Simulation summary

When a (1 0 0)-oriented surface of lanthanum cobalt silicide LaCoSi$_{3}$ [I4mm] (film 8.3 angstroms in thickness) is calculated with MVS, the DOS within ~0.2 eV of E$_{F}$ is 0.498 states/eV per atom. When a neutral Al-on-As antisite (Al$_{\mathrm{As}}$) (site 1 of 5) in Al3 As5 Ga3 N1 [Pm] (supercell size: 24 atoms, reference: pure elements) is calculated with DFT-r2SCAN, the E$_{f}$ is 3.42 eV. When the cesium potassium magnesium arsenide CsKMg$_{2}$As$_{2}$ [P4mm] is calculated with PET-MAD-S 1.6 (machine-learned potential), the average volume per atom is 29.4 A^3/atom. When a neutral Pt vacancy in RhPtGe [F-43m] (24-atom cell, from the pure elements) is calculated with DFT-r2SCAN, the E$_{f}$ is 1.68 eV. When the (1 0 0) Al4 As3 In1 Sb2 surface [C2] (film 14.1 angstroms in thickness) is calculated with DFT-HSE06, the computed minimum vertical band gap is 1.034 eV. When a neutral P monovacancy (V$_{\mathrm{P}}$) (site 2 of 2) in As3 In8 N3 P2 [Pm] (supercell size: 32 atoms, reference: pure elements) is calculated with r2SCAN+D3(BJ)-ATM (remark: doubtful), the E$_{f}$ is 1.55 eV. When the (110) surface of Li2CaI4 [C2/m] (17.3 Å film) is calculated with HSE12s, the computed bandgap energy is 4.96 eV. When As3 Bi5 Se12 [Pm] is calculated with DFT (LDA) (remark: doubtful: it includes the strain energy of another functional's geometry), the ΔH$_{mix}$ relative to Bi$_{2}$Se$_{3}$ (Pnma) and As$_{2}$Se$_{3}$ (Pnma) is 33.67 meV/atom.